First-principles data

| compound | functional | result |
|---|---|---|
| surface-bound SiH3F on silicon-terminated tetragonal MoSi2(112) | rev-vdW-DF2 | F–Si bond length in the adsorbate 1.61 Å; length of the longest Si-H bond within the adsorbed species 1.50 Å |
| SiF3I adsorbed on the Ni/Si-terminated NiSi(111) surface | rev-vdW-DF2 | F–Si bond length in the adsorbate 1.58 Å; Si–I bond length in the adsorbate 2.42 Å |